First-principles data

4H-SiC (P6_3mc), F–vacancy complex (F_i–v_Si), 4H polytype, charge -2, spin 1/2, on the quasi-cubic site of Si, about Cs symmetry | r²SCAN on HSE06 geometries | spin population summed over all C atoms 0.93 electrons | spin population summed over all F atoms 0.04 electrons | spin population summed over all Si atoms 0.03 electrons